Computed values

Within rev-vdW-DF2, cyclo[C(CH3)CH2CH2CH2CH] adsorbed on Ir(211) is found to have a nearest surface Ir distance from adsorbate C of 2.15 Å, a nearest surface Ir distance from adsorbate H of 1.93 Å, a d_max(C-C) within the adsorbate of 1.54 Å and a d_C–H of the adsorbed species of 1.17 Å.